Simulation summary

nitrogen-on-oxygen substitutional defect in InGaZnO4 (amorphous, 3 K/ps cooling), original local environment of the O site: 1 Ga at 1.88 Å, 2 Zn at 2.02 and 2.10 Å, 1 In at 2.29 Å | HSE06 (relaxed in HSE06) (remark: a learned potential made the glass; not checked against measurements, and a related check on crystals missed; one site in one model) | reaction energy of filling the O vacancy (negative if favourable) (from ½N2, charge 0 when empty and -1 when filled, Fermi level at the conduction band minimum) -0.15 eV | reaction energy of filling the O vacancy (negative if favourable) (from ½N2, charge +2 when empty and -1 when filled, Fermi level at the conduction band minimum) 0.18 eV
O-site F dopant in amorphous InGaZnO (In/Ga/Zn = 3/1/1), fourfold O site in the pristine host, with Ga at 2.00 Å and In at 2.19, 2.32 and 2.34 Å | DFT-r2SCAN (remark: a learned potential made the glass; not checked against measurements; one site in one model) | reaction energy of filling the O vacancy (negative if favourable) (from ½F2, charge 0 when empty and +1 when filled, Fermi level at the conduction band minimum) -5.80 eV | reaction energy of filling the O vacancy (negative if favourable) (from ½F2, charge +2 when empty and +1 when filled, Fermi level at the conduction band minimum) -4.74 eV
O-site N dopant in amorphous InGaZnO (In/Ga/Zn = 2/1/1), O site, original bond lengths 1.79 Å (Ga), 1.93 Å (Zn), 2.08 Å (In) | HSE06 (relaxed in HSE06) (remark: a learned potential made the glass; not checked against measurements, and a related check on crystals missed; one site in one model) | reaction energy of filling the O vacancy (negative if favourable) (from ½N2, charge 0 when empty and -1 when filled, Fermi level at the conduction band minimum) 0.98 eV | reaction energy of filling the O vacancy (negative if favourable) (from ½N2, charge +2 when empty and -1 when filled, Fermi level at the conduction band minimum) 0.64 eV
O-site Cl in amorphous In-Zn mixed oxide ([In]:[Zn] = 5:1), at the oxygen site whose three bonds to indium measured 2.04, 2.11 and 2.15 Å before defect formation | HISS (remark: a learned potential made the glass; not checked against measurements; one site in one model) | reaction energy of filling the O vacancy (negative if favourable) (from ½Cl2, charge 0 when empty and +1 when filled, Fermi level at the conduction band minimum) -2.43 eV | reaction energy of filling the O vacancy (negative if favourable) (from ½Cl2, charge +2 when empty and +1 when filled, Fermi level at the conduction band minimum) -2.67 eV
O-site Cl dopant in amorphous InGaZnO (In/Ga/Zn = 10/1/1), O site originally coordinated by two Ga at 1.86 and 1.87 Å and one Zn at 1.97 Å | DD-PBE0 (remark: a learned potential made the glass; not checked against measurements; one site in one model; includes a lasting rearrangement of the glass) | reaction energy of filling the O vacancy (negative if favourable) (from ½Cl2, charge 0 when empty and +1 when filled, Fermi level at the conduction band minimum) -2.72 eV | reaction energy of filling the O vacancy (negative if favourable) (from ½Cl2, charge +2 when empty and +1 when filled, Fermi level at the conduction band minimum) -1.40 eV
O-site N dopant in amorphous InGaZnO (In/Ga/Zn = 2/1/2), fourfold O site in the pristine host, with Ga at 1.90 Å and Zn at 2.05, 2.05 and 2.05 Å | DD-PBE0 (remark: a learned potential made the glass; not checked against measurements, and a related check on crystals missed; one site in one model) | reaction energy of filling the O vacancy (negative if favourable) (from ½N2, charge 0 when empty and -1 when filled, Fermi level at the conduction band minimum) -0.47 eV | reaction energy of filling the O vacancy (negative if favourable) (from ½N2, charge +2 when empty and -1 when filled, Fermi level at the conduction band minimum) -0.26 eV
O-site F in amorphous In-Ga mixed oxide ([In]:[Ga] = 1:5), at the oxygen site whose three bonds to gallium measured 1.84, 1.84 and 1.92 Å before defect formation | DD-PBE0 (remark: a learned potential made the glass; not checked against measurements; one site in one model) | reaction energy of filling the O vacancy (negative if favourable) (from ½F2, charge 0 when empty and +1 when filled, Fermi level at the conduction band minimum) -3.03 eV | reaction energy of filling the O vacancy (negative if favourable) (from ½F2, charge +2 when empty and +1 when filled, Fermi level at the conduction band minimum) -5.78 eV
F on O's site in amorphous In-Ga-Zn oxide (In:Ga:Zn = 3:1:2), mean over sites | DFT-HSE06 (remark: a learned potential made the glass; not checked against measurements; the sites that gave a value needn't be typical) | reaction energy of filling the O vacancy (negative if favourable) (from ½F2, charge 0 when empty and +1 when filled, Fermi level at the conduction band minimum) -4.36 eV | reaction energy of filling the O vacancy (negative if favourable) (from ½F2, charge +2 when empty and +1 when filled, Fermi level at the conduction band minimum) -4.27 eV
substitutional Cl at the O site in amorphous Ga2O3, site-averaged | DFT-HSE06 (remark: a learned potential made the glass; not checked against measurements) | reaction energy of filling the O vacancy (negative if favourable) (from ½Cl2, charge 0 when empty and +1 when filled, Fermi level at the conduction band minimum) -0.29 eV | reaction energy of filling the O vacancy (negative if favourable) (from ½Cl2, charge +2 when empty and +1 when filled, Fermi level at the conduction band minimum) -2.23 eV
N on O's site in amorphous In-Zn oxide (In:Zn = 1:1), at an O site originally bonded to Zn at 1.95 Å, In at 2.07 Å, Zn at 2.08 Å, In at 2.14 Å | HSE06 (relaxed in HSE06) (remark: a learned potential made the glass; not checked against measurements, and a related check on crystals missed; one site in one model) | reaction energy of filling the O vacancy (negative if favourable) (from ½N2, charge 0 when empty and -1 when filled, Fermi level at the conduction band minimum) 0.70 eV | reaction energy of filling the O vacancy (negative if favourable) (from ½N2, charge +2 when empty and -1 when filled, Fermi level at the conduction band minimum) 0.52 eV
O-site F dopant in amorphous InGaZnO (In/Ga/Zn = 2/3/1), O site originally coordinated by two Ga at 1.85 and 2.02 Å and one In at 2.09 Å | HISS (remark: a learned potential made the glass; not checked against measurements; one site in one model) | reaction energy of filling the O vacancy (negative if favourable) (from ½F2, charge 0 when empty and +1 when filled, Fermi level at the conduction band minimum) -4.53 eV | reaction energy of filling the O vacancy (negative if favourable) (from ½F2, charge +2 when empty and +1 when filled, Fermi level at the conduction band minimum) -4.81 eV
O-site Cl in amorphous In-Ga mixed oxide ([In]:[Ga] = 1:2), O site originally coordinated by Ga (1.83 Å) and two In (2.06 and 2.15 Å) | HISS (remark: a learned potential made the glass; not checked against measurements; one site in one model) | reaction energy of filling the O vacancy (negative if favourable) (from ½Cl2, charge 0 when empty and +1 when filled, Fermi level at the conduction band minimum) -0.93 eV | reaction energy of filling the O vacancy (negative if favourable) (from ½Cl2, charge +2 when empty and +1 when filled, Fermi level at the conduction band minimum) -1.91 eV